Task: estimate the r2SCAN+rVV10 result for CaCs2I4 (space group I4/mmm) (anion: I).
Answer: hydrolysis energy (forming HI) 0.35 eV per H₂O